crystalline Au3Ta on top of a-ZrO2, interfacial oxygen 4.5 nm⁻²; r2SCAN with HSE06 band edges (remark: a learned potential made the glass; doubtful); hole barrier height: 3.098 eV
rhombohedral AgInO2(01-12)/rock-salt NaI(100) heterostructure; r2SCAN+rVV10 with HSE06 band edges; hole barrier from AgInO2 into NaI: -0.10 eV; electron barrier from NaI into AgInO2: -2.96 eV
tetragonal InGaP2(100) [zincblende (110)]/tetragonal AlInP2(100) [zincblende (110)] heterostructure; r2SCAN+rVV10 with HSE06 band edges (remark: not checked against measurements); hole barrier from InGaP2 into AlInP2: 0.29 eV; electron barrier from AlInP2 into InGaP2: -0.11 eV
tetragonal TiAlN2(001) [rock salt (100)]/hexagonal WB2(10-12); r2SCAN+rVV10; W_sep: 3.43 J m⁻²; closest atomic contact across the interface: 2.11 Å; Φ(TiAlN2) − Φ(WB2): -3.01 eV